Calculated properties

[r²SCAN] CaLa4Si3O13 (P63, no. 173), (10-11)-oriented surface: surface energy per unit area = 1.22 J m-2
[r²SCAN] Fe8Ga2Si (C2/m, no. 12), (40-3)-oriented surface: surface energy per unit area = 1.97 J m-2
[GGA-PBEsol] orthorhombic MgGeN2 (Pna21), (010) surface: surface energy per unit area = 1.80 J m-2
[r²SCAN] Y6C2N (C2/m, no. 12), (40-1)-oriented surface: surface energy per unit area = 1.04 J m-2
[r2SCAN+rVV10] zinc-blende InBi, (210)-oriented surface: surface energy per unit area = 0.53 J m-2
[r2SCAN+U] NiAsO3 (P1, no. 1), (11-1)-oriented surface (remark: may be polar): surface energy per unit area = 0.92 J m-2
[r²SCAN] ordered MgSiSb0.5P1.5 (C2, no. 5), (101)-oriented surface: surface energy per unit area = 0.80 J m-2
[r²SCAN] Bi3InTa4O16 (P1, no. 1), (001)-oriented surface: surface energy per unit area = 0.71 J m-2